Calculated properties

cubic Al$_{20}$V$_{2}$Lu [Fd-3m, #227]
functional: DFT-r2SCAN
formation enthalpy: -0.2 eV atom⁻¹

monoclinic AlZn$_{5}$Cu$_{4}$ [C2/m, #12]
functional: DFT-r2SCAN
density of states at the Fermi energy: 0.26 per eV per atom

Pt4Cu5 [I4/mmm]
functional: DFT-r2SCAN
11 component of the elastic stiffness tensor in Voigt notation: 319 GPa
12 component of the elastic stiffness tensor in Voigt notation: 124 GPa
13 component of the elastic stiffness tensor in Voigt notation: 184 GPa
33 component of the elastic stiffness tensor in Voigt notation: 273 GPa
44 component of the elastic stiffness tensor in Voigt notation: 99.0 GPa
66 component of the elastic stiffness tensor in Voigt notation: 27.9 GPa

triclinic TiTlCs$_{2}$Cl$_{6}$ [P-1, #2]
functional: r2SCAN+U+rVV10
Cs-site V$_{zz}$: 1.76 ×10²¹ V/m²
Cs quadrupolar asymmetry parameter η$_{Q}$: 0.24
magnitude of the Cs quadrupole coupling constant: 0.146 MHz
Cs NQR frequency ν$_{NQR}$ (highest line): 0.031 MHz
Tl-site V$_{zz}$: 2.91 ×10²¹ V/m²
Tl quadrupolar asymmetry parameter η$_{Q}$: 0.48

orthorhombic Ru$_{3}$WV$_{4}$ [Pmmm, #47]
functional: DFT-r2SCAN
density of states at the Fermi energy: 0.92 per eV per atom

monoclinic WNa$_{3}$N$_{3}$ [Cc, #9]
functional: DFT-HSE06
computed E$_{g}$: 2.9 eV

triclinic TlMnC$_{2}$O$_{6}$ [P-1, #2]
functional: r2SCAN+U
net spin moment: 0.0 Bohr magnetons per atom

CaPd2P [Cmcm]
functional: DFT-r2SCAN
density of states at the Fermi energy: 0.38 per eV per atom